First-principles data

According to HSE06 hybrid DFT, MgTi4N5 (001) (Immm) (22.4 Å film) has a density of states within about 0.2 eV of the Fermi level of 0.254 states/eV per atom. At the r2SCAN+D3(BJ) level, an isolated sheet of VTe4 (P4/nbm) (2 layers) shows a density of states within about 0.2 eV of the Fermi level of 0.157 states/eV per atom, a spin polarisation near the Fermi level of 33.15 % and a largest spin moment on one atom of 1.800 μB. According to rVV10, the (100) surface of U2Ir2Sn (P4/mbm) (11.4 Å film) has a density of states within about 0.2 eV of the Fermi level of 1.982 states/eV per atom, a spin polarisation near the Fermi level of 63.30 % and a largest spin moment on one atom of 2.135 μB. According to DFT (PBEsol), AgZn4 (001) (C2/m) (11.6 Å film) has a density of states within about 0.2 eV of the Fermi level of 0.253 states/eV per atom. At the PBEsol+SOC level, DyMn2Ge2 (100) (I4/mmm) (3.9 Å film) shows a density of states within about 0.2 eV of the Fermi level of 1.765 states/eV per atom, a largest spin moment on one atom of 4.448 μB and a largest orbital moment on one atom, in size of 2.919 μB. At the HISS level, FePt5Zn4 (110) (P4/mmm) (6.0 Å film) (remark: doubtful) shows a density of states within about 0.2 eV of the Fermi level of 0.153 states/eV per atom and a spin polarisation near the Fermi level of -2.93 %. At the DFT-LDA level, Fe2Co2Al (0001) (R-3m) (12.4 Å film) shows a density of states within about 0.2 eV of the Fermi level of 0.568 states/eV per atom, a spin polarisation near the Fermi level of -21.32 % and a largest spin moment on one atom of 2.711 μB. At the rMS-RPBEl level, Cu3Sn (111) (Pm-3m) (6.6 Å film) (remark: doubtful) shows a density of states within about 0.2 eV of the Fermi level of 0.315 states/eV per atom. According to vdW-DF2, CaAgGe2 (P21/m) has a density of states within about 0.2 eV of the Fermi level of 0.267 states/eV per atom. At the r2SCAN meta-GGA level, Pd2Ni2AgIn5 (P3m1) shows a density of states within about 0.2 eV of the Fermi level of 0.409 states/eV per atom. At the r2SCAN meta-GGA level, Sn4SbP2 (11-20) (R-3m) (10.2 Å film) shows a density of states within about 0.2 eV of the Fermi level of 0.318 states/eV per atom. According to DFT-LDA, HfPtNiZn (I-4m2) has a density of states within about 0.2 eV of the Fermi level of 0.438 states/eV per atom and a mean Fermi velocity of 2.698 10⁵ m/s. At the DFT (PBEsol) level, IrRhZnSi (110) (F-43m) (8.4 Å film) shows a density of states within about 0.2 eV of the Fermi level of 0.461 states/eV per atom. According to DFT-LDA, NiCuAl2 (Fm-3m) has a density of states within about 0.2 eV of the Fermi level of 0.226 states/eV per atom and a mean Fermi velocity of 10.37 10⁵ m/s. According to N12, the (11-20) surface of PtNiO2 (R-3m) (8.5 Å film) (remark: not the ground state) has a density of states within about 0.2 eV of the Fermi level of 0.636 states/eV per atom, a spin polarisation near the Fermi level of 36.70 % and a largest spin moment on one atom of 0.886 μB. According to WC, L12 Fe3Ni (111) (8.0 Å film) has a density of states within about 0.2 eV of the Fermi level of 1.325 states/eV per atom, a spin polarisation near the Fermi level of -31.32 % and a largest spin moment on one atom of 2.657 μB. According to DFT-LDA, KMnTe2 (I-4m2) has a density of states within about 0.2 eV of the Fermi level of 0.417 states/eV per atom, a mean Fermi velocity of 3.959 10⁵ m/s, a spin polarisation near the Fermi level of 91.62 % and a largest spin moment on one atom of 3.628 μB. At the DFT (PBEsol) level, NbNiSi (100) (P4/nmm) (5.3 Å film) shows a density of states within about 0.2 eV of the Fermi level of 1.040 states/eV per atom. According to HSE06 hybrid DFT, TiTe4 (P4/mcc) has a density of states within about 0.2 eV of the Fermi level of 0.137 states/eV per atom. According to r2SCAN+SOC, YRu2CP (Cmcm) has a density of states within about 0.2 eV of the Fermi level of 0.316 states/eV per atom. At the DFT-LDA level, Y6PSe3S2 (010) (C2/m) (17.7 Å film) shows a density of states within about 0.2 eV of the Fermi level of 0.462 states/eV per atom. At the HSE06 hybrid DFT level, a (110)-oriented film of Fe2CuAl3 (about 8 Å thick, with Au for the outermost Cu) shows a density of states within about 0.2 eV of the Fermi level of 0.194 states/eV per atom, a spin polarisation near the Fermi level of 17.90 % and a largest spin moment on one atom of 2.848 μB. According to HISS, Nb4AgSnC2 (11-20) (P-6m2) (7.9 Å film) has a density of states within about 0.2 eV of the Fermi level of 0.372 states/eV per atom. According to r2SCAN meta-GGA, FeCo3Pt (P21/m) has a density of states within about 0.2 eV of the Fermi level of 0.740 states/eV per atom, a spin polarisation near the Fermi level of -58.30 % and a largest spin moment on one atom of 3.050 μB.